{"formula": "SrPdAuSi2", "sg": "F222, No. 22", "xc": "GAM", "cell volume per atom [Å³ per atom]": 19}
{"formula": "CdIn4Sb4Se", "sg": "R3m, No. 160", "xc": "DFT-r2SCAN", "cell volume per atom [Å³ per atom]": 34}
{"formula": "RbBa2AgBr6", "sg": "R3, No. 146", "xc": "MACE-MPA-0 (machine-learned potential)", "cell volume per atom [Å³ per atom]": 42}
{"formula": "AlB2", "sg": "P6/mmm, No. 191", "case": "-1.2% [11-20] uniaxial strain", "xc": "SCAN", "cell volume per atom [Å³ per atom]": 8}
{"formula": "SrAu2GaSn", "sg": "Imm2, No. 44", "xc": "optB88-vdW", "cell volume per atom [Å³ per atom]": 24}
{"formula": "TiVGe", "sg": "I4/mmm, No. 139", "case": "-0.5% [100] uniaxial strain", "xc": "MACE-MPA-0 (machine-learned potential)", "cell volume per atom [Å³ per atom]": 15}
{"formula": "Si2CGe", "sg": "P-4m2, No. 115", "case": "at 2.5 gigapascals", "xc": "DFT-PBEsol", "cell volume per atom [Å³ per atom]": 15}
{"formula": "VWC", "sg": "P31m, No. 157", "xc": "DFT-HSE06", "cell volume per atom [Å³ per atom]": 11}